DFT results

When triple perovskite Os2Ba3NaO9 is calculated with r²SCAN, the hyperbolic window width is 0.15 eV and the mean ε2 over 800–2500 nm (interband only, no Drude term) is 1.5.

We ran r²SCAN on tetragonal PtRhSrSi2 in I-4m2 and found that its hyperbolic window width is 0.00 eV and its mean ε2 over 800–2500 nm (interband only, no Drude term) is 27.

We ran r²SCAN on orthorhombic AuCuSb2 in Amm2 and found that its hyperbolic window width is 0.00 eV and its mean ε2 over 800–2500 nm (interband only, no Drude term) is 33.

We ran r²SCAN on orthorhombic ZnAu5Y6 in Cmmm and found that its hyperbolic window width is 0.00 eV and its mean ε2 over 800–2500 nm (interband only, no Drude term) is 33.

When hexagonal Al3Th in P6_3/mmc is calculated with r²SCAN, the hyperbolic window width is 0.00 eV and the mean ε2 over 800–2500 nm (interband only, no Drude term) is 44.

When tetragonal IrCo5Fe2 in I4/mmm is calculated with r²SCAN, the hyperbolic window width is 0.00 eV and the mean ε2 over 800–2500 nm (interband only, no Drude term) is 45.

When trigonal La3Sb2Te in P-3m1 is calculated with r2SCAN+rVV10, the hyperbolic window width is 0.00 eV and the mean ε2 over 800–2500 nm (interband only, no Drude term) is 0.48.

When Y3PdGa12 in P4/mmm is calculated with r²SCAN, the hyperbolic window width is 0.00 eV and the mean ε2 over 800–2500 nm (interband only, no Drude term) is 60.